First-principles data

compound; symmetry; system; method; remark; result; measured
Cu2Al2Te3Se; C2; -; PBEsol; -; CBM effective mass 0.12 m_e; -
ordered Hg0.25Mg0.75Te; Amm2; -1% uniaxial strain parallel to [001]; CAM-B3LYP; -; theoretical E_gap 4.21 eV; -
Mn2Fe3; C2/m; -; PBEsol; -; average volume per atom 10.7 Å³ per atom; -
Sn6STe5; P-3m1; -; PET-OMat-S (machine-learned potential); -; average volume per atom 31.4 Å³ per atom; -
Cu2ZnBr4; P-42m; pressurized to 4.5 GPa; PBEsol; without LO-TO splitting; highest optical phonon frequency at Γ 235 cm-1; -
Ga2AlPSb2; P3m1; (10-10) biaxial strain, ε = +1%; SCAN; -; electronic density of states near the Fermi level (within about 0.2 eV) 0.035 states/eV per atom; -
SrMn2Sb2; P-3m1; -; PBEsol; not the ground state; theoretical E_gap 0.00 eV; -
Nb3Mo2WRu3Ni3; P-1; -; r2SCAN+rVV10; -; "electronic density of states near the Fermi level (within about 0.4 eV) 0.731 states/eV per atom; NbMoRuNi–NbWRuNi mixing energy (Pmmm endmembers as reference) -1.071 meV per atom"; -
rubidium hexafluoroiridate(V) (RbIrF6); R-3m; constrained to the KIrF6 lattice; PBEsol; without LO-TO splitting; highest optical phonon frequency at Γ 657 cm-1; -
ordered BeSe0.4Te0.6; I-4m2; -; r2SCAN; -; "min. optical phonon freq. at Γ (imag. as negative) 71.47 cm-1; κ_l,avg (300 K) 36.16 W/(m·K); κ_ph(300 K) perpendicular to the c axis 43.23 W/(m·K); orientation-averaged phonon thermal conductivity at 300 K for isotopically pure material 49.89 W/(m·K)"; -
Al2Cu3Ge; R-3m; -; SG4; -; average volume per atom 13.7 Å³ per atom; -
ordered YW0.5Mo0.5; P4mm; -; PBEsol; -; "mean ρ_0 × λ over crystal directions 12.14 10⁻¹⁶ Ω m²; (ρλ)_ab 10.54 10⁻¹⁶ Ω m²; ρλ product along [001] 17.42 10⁻¹⁶ Ω m²; Poisson's ratio from the Hill-averaged bulk and shear moduli 0.281; polycrystalline longitudinal elastic wave velocity v_l 4.041 km s⁻¹; polycrystalline transverse sound velocity 2.229 km s⁻¹"; -
Ca2RuZnO6; I4/m; -; PBEsol; -; net magnetization 0.20 μB per atom; -
ordered AlAs0.5Sb0.5; I-42d; -; B3PW91; -; theoretical E_gap 2.28 eV; -
PbSn4Te5; R-3m; -; MACE-MPA-0 (machine-learned potential); -; "G_Hill 20.43 GPa; VRH-averaged elastic modulus E 51.87 GPa; C11 63.83 GPa; C12 19.14 GPa; C13 29.79 GPa; C33 52.70 GPa"; -
GeS2; I-42d; +2.4% uniaxial strain along [110]; PBEsol; -; "strain-induced change in total energy 0.703 meV per atom; applied uniaxial stress (σ > 0 for tension) 0.410 GPa"; -
calcium metavanadate (CaV2O6); C2/m; -4.5% equibiaxial strain in (001), other strain components zero; r2SCAN; -; "min. optical phonon freq. at Γ (imag. as negative) 100.6 cm-1; orientationally averaged electronic relative permittivity ε_r,∞ 3.991; isotropically averaged refractive index n(λ → ∞) 1.998"; -
Cr3FeAl4; P4/mmm; -; PBEsol; not the ground state; average volume per atom 13.0 Å³ per atom; -
MgZn3Te4; P-4m2; -; r2SCAN+D3(BJ); -; "orientationally averaged electronic relative permittivity ε_r,∞ 6.999; isotropically averaged refractive index n(λ → ∞) 2.646"; -
Mo2Ir; I4/mmm; -; r2SCAN; -; bulk resistivity at room temperature 11.5 uOhm cm; -
Al4InP4Sb; I-4; -; PBEsol; -; "orientationally averaged electronic relative permittivity ε_r,∞ 9.716; isotropically averaged refractive index n(λ → ∞) 3.117"; -
CsScSe2; C2/c; -; optB88-vdW; -; CBM effective mass 1.57 m_e; -
Ga3BAs4; P-4m2; constrained to the Ga3BP4 lattice; PBEsol; -; min. optical phonon freq. at Γ (imag. as negative) 34.59 cm-1; -
TaNb2Mn3Co3Ga3; Imm2; -; r2SCAN; -; "polycrystalline transverse sound velocity 3.549 km s⁻¹; Debye temperature from elastic wave velocities 502.0 K"; -
LaNi; Cmcm; -; vdW-DF; -; "electronic density of states near the Fermi level (within about 0.2 eV) 0.988 states/eV per atom; Fermi-surface average of v_F 3.406 10⁵ m/s"; -
CsCuTe; P63/mmc; -; PET-OMat-S+D3(BJ) (machine-learned potential); -; "C44 14.74 GPa; Poisson's ratio from the Hill-averaged bulk and shear moduli 0.236; polycrystalline longitudinal elastic wave velocity v_l 3.163 km s⁻¹; polycrystalline transverse sound velocity 1.859 km s⁻¹; Debye temperature from elastic wave velocities 192.2 K"; -
GaAl2As3; C2221; -; PBEsol; -; isotropically averaged refractive index n(λ → ∞) 3.277; -
Ni2Ga2Al; P-3m1; -; LDA; -; average volume per atom 13.0 Å³ per atom; -
cubic cadmium(II) telluride; -; +1.5% uniaxial strain parallel to [110]; r2SCAN; -; "crystal density 5.627 g/cm³; average nearest-neighbour interatomic distance 2.841 Å; shortest Cd–X distance (X in the first shell) 2.841 Å; longest Cd–neighbour distance in the first coordination sphere 2.848 Å; ⟨ε_⊥⟩ -0.511 %"; unstrained CdTe (F-43m): density = 5.85 g/cm³ (300 K)
trimagnesium dinitride (Mg3N2); P63/mmc; (0001) biaxial strain, ε = -2.25%; PBEsol; -; "strain-induced change in total energy 11.83 meV per atom; average in-plane stress (σ_xx + σ_yy)/2 (tensile > 0) -7.019 GPa"; -
AgCuAl; P-3m1; constrained to the PtCuAl lattice; r2SCAN-L; -; electronic density of states near the Fermi level (within about 0.2 eV) 0.216 states/eV per atom; -
Ag2GeSiS4; Fmm2; -; rMS-RPBEl; -; theoretical E_gap 1.32 eV; -